Ru(0001), with a quarter layer of O in hcp hollows (2×2), surface Ru atom (bonded to H and 9 Ru, and to S of the adsorbate; 1.2 Å below the adsorbate-free surface's top heavy atom) beside reacted PhSH (split into C6H5S (on O and Ru) and H (on Ru)), coverage 0.99 per nm² by RPBE ΔSCF on r²SCAN+rVV10 geometries (remark: its lab check passed, but had no case like this; other products may be lower) → Ru 3d5/2 core-level binding energy relative to E_F (calibrated against one experimental peak) 279.86 eV, Ru 3d5/2 binding energy shift relative to the substrate peak -0.14 eV
bare, unpassivated (110) RuAl, surface Ru atom (bonded to 6 Al and 4 Ru, and to Mo of the adsorbate; level with the adsorbate-free surface's top heavy atom) beside reacted MoOCl4 (split into Cl3MoO (on Al and Ru) and Cl (on Al and Ru)), adsorbed at an areal density of 1.00/nm² by PBEsol ΔSCF on r²SCAN+rVV10 geometries (remark: its lab check passed, but had no case like this; its calibration, in a metal, may not carry over; other products may be lower) → Ru 3d5/2 core-level binding energy relative to E_F (calibrated against one experimental peak) 279.25 eV